P4_2/ncm AuBr(001) with a Fm-3m SrS(100) overlayer by r2SCAN+rVV10 with HSE06 band edges -> band offset VBM(SrS) − VBM(AuBr) 0.692 eV, band offset CBM(SrS) − CBM(AuBr) 1.60 eV
Fm-3m LaN(100) with a Fm-3m MgS(100) overlayer, coincidence cell 2 by r2SCAN+rVV10 with HSE06 band edges -> band offset VBM(MgS) − VBM(LaN) -1.50 eV, band offset CBM(MgS) − CBM(LaN) 1.69 eV